polar orthorhombic (Pca21) HfO2 with Sc on 12.5% of the cation sites and compensating vacancies on 3.12% of the O sites, (111) film at 0% biaxial strain, one quasi-random Hf28Sc4O62 cell, uniform polarization reversal with the polar and spacer layers swapping roles by r2SCAN meta-GGA (remark: not checked against measurements) => energy offset of the reversed-polarization state from the starting state, without dopant migration 26.8 meV per formula unit, P$_{s}$ = ΔP/2 along the c axis 43.6 μC cm⁻²
H-terminated Si(110) (one H per top-layer Si atom), surface Si atom (bonded to H and 2 Si, and to O of the adsorbate; 1.3 Å above the adsorbate-free surface's top heavy atom) beside reacted H2O2 (split into 2 × OH (on Si)), coverage 0.80 × 10¹⁴ cm⁻² by r²SCAN+rVV10 (remark: other products may be lower) => bond length d(Si-H) 1.50 Å, min. Si-Si bond distance 2.37 Å, length of the longest silicon–silicon bond 2.38 Å, distance from surface Si to the bonded O atom of the adsorbate 1.68 Å
amorphous In-Zn oxide (In:Zn = 1:1), O atom (of a hydroxyl; neighbours Zn at 2.07 Å (which has 4 O), Zn at 2.07 Å (4 O), Zn at 2.07 Å (4 O); H at 0.987 Å; 0.99 Å from the defect) at interstitial H (charge +1; as a hydroxyl; nearest metals Zn at 2.3 Å, Zn at 2.3 Å, Zn at 2.6 Å, Zn at 2.9 Å and In at 3.0 Å), 1 eV broadening, energy scale calibrated to ZnO's measured peak by r²SCAN with half a core hole (remark: such values missed their lab check; a learned potential made the glass) => O K-edge absorption onset at a cross section of 0.25 Mb 533.74 eV, spectral centroid E$_{c}$ of the oxygen K-edge absorption in the range 528 to 548 eV 540.09 eV, O K-edge XAS peak position (1st of 2 peaks) 539.1 eV, absorption peak position E$_{peak}$ at the O K edge (peak 2 of 2) 543.5 eV
amorphous GaZnO_x (Ga/Zn = 5/1), Ga atom (bonded to 5 O at 1.87 to 2.01 Å), melt-quench model no. 6, without defects by r²SCAN with semicore states (remark: such values missed their lab check; a learned potential made the glass; the sign means little, as η is near 1) => NQCC C_Q for Ga-71 9.2 MHz
polar orthorhombic (Pca21) HfO$_{2}$ with Lu on 6.25% of the cation sites and compensating vacancies on 1.56% of the O sites, (111) epitaxial film, biaxial strain of 0%, alloy modelled by one Hf$_{30}$Lu$_{2}$O$_{63}$ SQS, spatially uniform switching via a tetragonal structure by r2SCAN meta-GGA (remark: not checked against measurements) => polarization reversal barrier 68.4 meV per formula unit, energy offset of the reversed-polarization state from the starting state, without dopant migration 11.3 meV per formula unit, P$_{s}$ = ΔP/2 along the c axis 48.0 μC cm⁻²
4H-silicon carbide (P6$_{3}$mc), F-for-C substitution, 4H, C site of h type, neutral, total moment 1 μ$_{B}$, F displaced from the lattice site by PBEsol (partly with r²SCAN force constants) + T-matrix (remark: not checked against measurements; leaves out scattering by the defect's spin or reorientation; from a small supercell, whose images affect the defect strongly; rough, as an atom is too loosely held to be harmonic) => f$_{res}$,min from the phonon scattering phase shifts, sharp or broad resonance 3.5 THz
exchange reaction NiHCl(g) + AlH$_{3}$(g) → NiH$_{2}$(g) + AlH$_{2}$Cl(g) by PBE0-D3(BJ)//ωB97X-D3(BJ) (remark: not checked against measurements; a ground state's spin is unsure) => 298 K reaction enthalpy -12.9 kJ mol⁻¹
GaN (gallium nitride), Pb-for-Ga substitution, defects of charge -1 at 1×10²⁰ cm⁻³, no scattering by free electrons or holes, mean over crystal directions by HSE06 (partly with r²SCAN force constants) + T-matrix and Boltzmann transport (remark: the same calculation in r2SCAN missed its lab check on dopants that give free carriers; the defect's scattering is probably a little low) => lattice thermal conductivity κ$_{L}$ at 300 K for a boundary mean free path of 20 nm 15.4 W/mK, lattice thermal conductivity κ$_{L}$ at 300 K for a boundary mean free path of 100 nm 30.5 W/mK, lattice thermal conductivity κ$_{L}$ at 300 K for a boundary mean free path of 1000 nm 46.6 W/mK
α-cristobalite SiO$_{2}$(101) with single silanols (one OH per surface Si) at 4.9 per nm², reaction O-Co(C5H5)* + iPrOH → O-Co(OiPr)* + CpH (co-reactant's ligand exchange; following O-H* + CoCp2 → O-Co(C5H5)* + CpH; the grafted Co is bonded to one O and one OH of the surface), surface supercell of 1.63 nm² by HSE06-D3(BJ)//r²SCAN+rVV10 (remark: r2SCAN+rVV10 missed its lab check on barriers; a second program differs on some of this step's energies; the reference surface isn't in its lowest form; the reference surface relaxed to a lower form) => forward reaction barrier from the adsorbed state 1.10 eV, transition state energy with respect to the isolated reactants 0.12 eV, reverse barrier from an intermediate 0.62 eV, overall energy barrier including desorption (largest rise from any state to a later one) 1.43 eV
Zr(C$_{2}$H$_{4}$)Cl$_{3}$* → ZrCl$_{3}$* + C$_{2}$H$_{4}$* on D0₂₃ ZrAl$_{3}$(110) (Al-terminated) by optB88-vdW//rev-vdW-DF2 (remark: this method puts whole depositions too far uphill) => ΔE of reaction with adsorbates at infinite separation 0.52 eV
O_i near the amorphous SiO$_{2}$/amorphous InGaZnO$_{4}$ interface, model 2, host: amorphous InGaZnO$_{4}$, depth from interface 2: 4.0 Å, coordination at charge +1: 2 In + 1 Zn, at charge -2: 2 In + 1 Zn by HSE06 hybrid DFT (remark: one site in one model; the defect moves or rebonds away from this site; this method missed its lab check; includes rebonding) => Franck–Condon (vertical) transition level from charge +1 to 0, above E$_{v}$ of a-InGaZnO$_{4}$ 2.90 eV, relaxation energy after the vertical transition from charge +1 to 0 1.71 eV, mass-weighted displacement ΔQ between charge states +1 and 0 7.0 amu^½ Å
GeO$_{2}$-covered Ge(001), Ge atom (bonded to 2 O at 1.77 to 1.78 Å and 2 Ge at 2.44 to 2.46 Å; 0.6 Å into the amorphous GeO2 from the interface) in a stack by HSE06 ΔSCF (remark: atoms' shifts narrowly missed their lab check; one small model of the interface; includes this model's interface dipole) => Ge 2p CLS vs. mean BE inside the Ge 0.94 eV
MoO(NH$_{2}$)Cl$_{3}$···NH$_{3}$ precursor complex on the gas-phase protolysis pathway to MoO(NH$_{2}$)$_{2}$Cl$_{2}$ + HCl, S = 0 by ωB97X-D3(BJ) => r_H–Cl (bond formed during the reaction) 2.63 Å, MBO of the H–Cl bond that forms in the reaction 0.04
ferroelectric lithium niobate (R3c), Gd-for-Li substitution by r²SCAN with HSE06 band edges (remark: a further charge may be stable) => most positive thermodynamically stable charge state 2 e, lowest value of q among the stable charge states 1 e
A-lanthanum oxide, Ti-for-La substitution, charge 0, spin 1/2, about Cs symmetry, nucleus: O with 1 Ti at 1.98 Å and 3 La at 2.36 to 2.37 Å, 1.98 Å from the atom with the most spin by HSE06 hybrid DFT => a$_{iso}$(¹⁷O) 0.59 MHz, anisotropic ¹⁷O hyperfine coupling constant b (A∥ = a + 2b) -6.01 MHz, Voronoi spin population of the atom 0.035 electrons, atomic p spin population ρ$_{p}$ (PAW sphere) 0.016 electrons
reaction SiH3N(CH3)2* → N(CH3)2* + SiH3* on Ru/Si-terminated CsCl-type RuSi(110) precovered with 12.3 F per nm², A = 0.97 nm² by optB88-vdW//rev-vdW-DF2 (remark: the same calculation in rev-vdW-DF2 missed its lab check on clean surfaces' barriers; the layer has a lower arrangement that the search missed; the surface itself rearranges; counts from the reactant's rearranged layer; the top may be too high, as its layer is in a higher form than the reactant's; may include a further rebuilding of the surface; only an estimate, as no saddle converged) => transition-state energy relative to the gas-phase reactant 4.73 eV, TS energy shift, covered minus clean surface, gas-referenced 5.66 eV
Ir(acac)(CO)2 adsorbed on Ir(211) precovered with 2.2 Si per nm², 1.82 nm² cell, acac: acetylacetonate by r²SCAN+rVV10//rev-vdW-DF2 (remark: the same calculation in rev-vdW-DF2 missed its lab check on clean surfaces; it binds differently on the clean surface) => change in adsorbate binding energy from the clean surface (positive = weakened, negative = strengthened) 1.06 eV
polar orthorhombic (Pca21) Hf$_{0.5}$Zr$_{0.5}$O$_{2}$ with Ba on 6.25% of the cation sites and compensating vacancies on 3.12% of the O sites, (001) film, ε$_{xx}$ = ε$_{yy}$ = -2%, single SQS cell (Hf$_{15}$Zr$_{15}$Ba$_{2}$O$_{62}$), lowest unconstrained switching pathway found, 32 f.u. switched by r²SCAN+rVV10 (remark: not checked against measurements; the path passes a structure below both polar states) => polarization reversal barrier 10.8 meV per formula unit
pristine In$_{0.5}$Ga$_{0.5}$As (110) facet, Cl atom (bonded to Hf, and to Ga of the surface) of intact adsorbed HfCl4, coverage 0.69 × 10¹⁴ cm⁻² by r²SCAN+rVV10 (remark: the alloy is an ordered stand-in) => bond length d(Cl-Hf) 2.50 Å, distance from adsorbate Cl to the bonded surface Ga atom 2.50 Å, height above the topmost non-hydrogen atom of the adsorbate-free surface 1.2 Å
short-circuited Pt(111)/wurtzite Al$_{0.67}$Sc$_{0.33}$N(0001)/Pt(111) capacitor, 8 cation planes, zigzag-chain ordering, coherently strained fcc Pt, abrupt single-domain, Mo-substituted first electrode plane at the top interface, P toward the top interface by r²SCAN+rVV10 (remark: not checked against measurements; an electrode reconstructed) => polarisation along the film normal at mid-thickness as a proportion of its bulk value 98 %
interstitial-type O defect near the boundary of non-crystalline HfO$_{2}$ on non-crystalline InGaZnO$_{4}$, 0.7 Å from interface 1 on the a-InGaZnO$_{4}$ side, q = +1: 1 In + 1 O neighbours, q = -2: 1 Ga + 1 In + 1 Zn neighbours by r2SCAN meta-GGA (remark: one site in one model; includes a wider rearrangement of the stack; the defect moves or rebonds away from this site; not converged with the cell's size; its depth differs with its charge; the same calculation in HSE06 missed its lab check) => effective correlation energy U_eff at charge state -1 -0.58 eV
gaseous C6F5, name: pentafluorophenyl radical by binary-encounter-Bethe (BEB) theory on G0W0 levels//ωB97X-D3(BJ) (remark: not checked against measurements) => total electron-impact ionization cross section at 12 eV 0.332 Å², total electron-impact ionization cross section at 15 eV 1.08 Å², total electron-impact ionization cross section at 20 eV 3.07 Å², total electron-impact ionization cross section at 30 eV 7.64 Å², total electron-impact ionization cross section at 50 eV 12.6 Å², total electron-impact ionization cross section at 70 eV 14.6 Å²
Ru(10$\bar{1}$0) with 1.1×10¹⁴ cm⁻² Cl adsorbed on the terrace, etch step *RuO + *Cl → RuOCl(g) (the Ru is an adatom, and takes Cl from the terrace), cell area 0.92 nm² by r²SCAN+rVV10 (remark: not checked against measurements; r2SCAN+rVV10's magnetism here may be an artefact; the saddle may be that of another motion) => forward activation energy 0.44 eV, barrier for the reverse step, starting from the adsorbed products 0.48 eV
amorphous GeS$_{2}$ network, one NH3 molecule, static geometry at the minimum-energy site of one simulation cell, centre 2.07 Å from the closest atom of the guest-free glass, closest contact N···Ge = 1.98 Å by r²SCAN+rVV10 (remark: a learned potential made the glass; bonds of the glass change) => harmonic vibrational frequency of the guest's 7th highest mode with the glass atoms frozen 870 cm-1, harmonic vibrational frequency of the guest's 8th highest mode with the glass atoms frozen 840 cm-1, harmonic vibrational frequency of the guest's 9th highest mode with the glass atoms frozen 430 cm-1, harmonic vibrational frequency of the guest's 10th highest mode with the glass atoms frozen 310 cm-1, harmonic vibrational frequency of the guest's 11th highest mode with the glass atoms frozen 260 cm-1, harmonic vibrational frequency of the guest's 12th highest mode with the glass atoms frozen 190 cm-1
InP (indium phosphide) (F$\bar{4}$3m), In on P's site at the In core of the 30° Shockley partial, Burgers vector 1/6⟨112⟩, line along ⟨110⟩, glide plane (111), core structure: glide set, with its core atoms paired along the line, one defect per 16.7 Å of line by r2SCAN meta-GGA => nearest-neighbor distance of In at the dislocation core, charge state 0 2.67 Å, Loewdin partial charge of the indium atom at the dislocation core, for overall defect charge 0 -0.32 e, distance of the lowest-energy site from the dislocation core centre, charge state 0 2.2 Å, excess Voronoi volume, in the undecorated dislocation core, of the lowest-energy site for defect charge 0 0.0 %
TaSi$_{2}$ (tantalum disilicide) (P6$_{2}$22), free-standing 1 nm diameter [0001] nanowire, 36 atoms per unit cell, composition Ta$_{12}$Si$_{24}$, T = 300 K, transport along the wire axis by r2SCAN meta-GGA (remark: not checked against measurements; partly reconstructed from the ideal cut) => ballistic conductance G$_{b}$ with E$_{F}$ shifted by -0.2 eV 2.09 G₀, ballistic conductance G$_{b}$ with E$_{F}$ shifted by -0.1 eV 2.57 G₀, ballistic conductance G$_{b}$ with E$_{F}$ shifted by +0.1 eV 2.00 G₀, ballistic conductance G$_{b}$ with E$_{F}$ shifted by +0.2 eV 2.73 G₀
interstitial-type H defect near the boundary of non-crystalline La$_{2}$O$_{3}$ on non-crystalline SiO$_{2}$, in amorphous La$_{2}$O$_{3}$, 5.5 Å away from interface 1, relaxed coordination 1 × La + 1 × O in charge state +2 and 4 × La in charge state -1 by HSE06 hybrid DFT (remark: one site in one model; the glass itself may hold the carrier; includes a wider rearrangement of the stack; not converged with the cell's size; its depth differs with its charge; this method missed its lab check; includes rebonding) => Franck–Condon (vertical) transition level from charge +2 to +1, above E$_{v}$ of a-La$_{2}$O$_{3}$ 2.87 eV, relaxation energy after the vertical transition from charge +2 to +1 2.62 eV, mass-weighted displacement ΔQ between charge states +2 and +1 29.3 amu^½ Å
NCO⁻ formation from gaseous V(NCO)$_{4}$ by electron-induced ion-pair dissociation, leaving V(NCO)$_{3}$⁺ by B2GP-PLYP-D3(BJ)//ωB97X-D3(BJ) (remark: not checked against measurements) => 0 K thermochemical threshold energy 8.17 eV
protolytic elimination of HCl from MoCl$_{5}$ + CH$_{3}$CH$_{2}$OH to form Mo(CH$_{3}$CH$_{2}$O)Cl$_{4}$ in the gas phase by PW6B95-D3(BJ)//ωB97X-D3(BJ) (remark: the same calculation in ωB97M-V missed its lab check on transition metals' reaction enthalpies) => 298 K reaction enthalpy -46.1 kJ mol⁻¹
Ge-N scission by HCl at an oxidized Ge nitride surface (aqueous, cluster model GeF$_{3}$-NHGe(OH)$_{3}$), 3 more waters included explicitly, 1 mol dm⁻³ etchant with its components already associated, proceeds associatively by ωB97M-V/SMD//B3LYP-D4 (remark: this method missed its lab check; in ωB97M-V/SMD it lies below a neighboring minimum, so is no barrier from that side) => Gibbs free energy change at 25 °C from the separated reactants to transition state 1 (Ge-Cl bond-forming step) 16.6 kJ mol⁻¹, ΔG(TS4) vs. separated reactants (H transfer, 25 °C) -57.2 kJ mol⁻¹
clean Al(111), ordered monolayer of the amine C12H27N (R-NH2 → RNH2*, R = dodecyl), areal density 4.84 nm⁻², 1-molecule supercell by r²SCAN+rVV10 on rev-vdW-DF2 geometries (remark: not checked against measurements; a thicker slab binds a little more weakly) => SAM formation energy per molecule vs the unfunctionalized surface and gas-phase precursor (negative if exothermic) -1.52 eV
2H-tungsten diselenide, complex of an O-for-Se substitution and H in an interstitial position, 2H polytype, at the measured lattice, charge 0, C3v symmetry, atom: the defect's O, with 1 H and 3 W as neighbours by r2SCAN meta-GGA (remark: a nearby empty level may soften the modes too much) => Einstein wavenumber ν̃_E in the stiffest direction with the remaining atoms held fixed 914 cm-1, Einstein wavenumber along the intermediate principal axis (all other atoms fixed) 447 cm-1, Einstein wavenumber along the softest principal axis (all other atoms fixed) 443 cm-1